Q: What does optB88-vdW give for P2Sn in Pa-3, cubic (remark: doubtful: it includes the strain energy of another functional's geometry)?
A: The energy of formation is 0.01 eV/atom.

Task: estimate the GGA-PBEsol result for Sc3Pt2Al in Immm.
Answer: energy of formation -1.00 eV/atom

Q: What does RPA@r2SCAN give for AsB2P in P-4m2, tetragonal?
A: The energy of formation is -0.32 eV/atom.

Q: What does r2SCAN+rVV10+SOC give for γ-Br3CsSn?
A: The energy of formation is -1.55 eV/atom.

Q: What does r2SCAN meta-GGA give for S12Sc6Te in R-3, rhombohedral?
A: The energy of formation is -1.61 eV/atom.

Q: What does r2SCAN+SOC give for TiMoCSi in Pmm2 (remark: doubtful: it includes the strain energy of another functional's geometry)?
A: The energy of formation is -0.22 eV/atom.

Q: What does DFT-LDA give for Ga2Al2In3P7 in Imm2 (remark: doubtful: it includes the strain energy of another functional's geometry)?
A: The energy of formation is -0.38 eV/atom.

Task: estimate the r2SCAN+rVV10 result for ordered AlP0.25As0.5Sb0.25 in P-42m, tetragonal (remark: doubtful: it includes the strain energy of another functional's geometry).
Answer: energy of formation -0.50 eV/atom

Q: What does r2SCAN meta-GGA give for Y3PdAl3Ge2 in P-62m?
A: The energy of formation is -0.90 eV/atom.

Task: estimate the RPA@r2SCAN result for BrClV in P3m1, trigonal (remark: not the ground state).
Answer: energy of formation -1.38 eV/atom

Q: What does r2SCAN+SOC give for BaZn2GeSn in I4mm?
A: The energy of formation is -0.43 eV/atom.

Q: What does r2SCAN meta-GGA give for NbPtSi2 in P4/nmm?
A: The energy of formation is -0.53 eV/atom.